First-principles data

At the DFT (r2SCAN) level, N_O–Sn_Si in α-quartz SiO₂ (charge 0, C1 symmetry, atom: the defect's N, with 1 Si and 1 Sn as neighbours) shows an angle at the nitrogen atom between its bonds to Si and Sn of 123 degrees.